At the ωB97X-D3(BJ) level, the entrance-channel complex of the gas-phase NiCl2 + GeH4 → NiH(GeH3)Cl2 oxidative addition (S = 1) shows a Ge-H bond length (bond that breaks during the reaction) of 1.59 Å, a MBO of the Ge–H bond that breaks in the reaction of 0.67, a Ni-Ge internuclear distance for the bond formed in going from reactants to products of 2.78 Å, a nickel-germanium bond order from Mayer analysis for the bond that the reaction forms of 0.25, a Ni-H internuclear distance for the bond formed in going from reactants to products of 1.78 Å and a nickel-hydrogen bond order from Mayer analysis for the bond that the reaction forms of 0.30.
At the B3LYP-D4/C-PCM level, the intermediate in the aqueous oxidation of the Ge-H bond of Ge(SiH3)2(OH)-H (a cluster model of SiGe) by H2O2 (3 further explicit waters, etchant at 1 mol/L, multistep oxidation; at this point: adduct) shows a r(Ge–H_leaving) of 1.542 Å.